Calculated properties

* gas-phase silyl group transfer between MoF₆ and Si₂Cl₆ producing Mo(SiCl₃)F₅ and SiCl₃F: CCSD(T)//ωB97X-D3(BJ) (remark: not checked against measurements) ΔH_rxn at 298 K -68.1 kJ mol⁻¹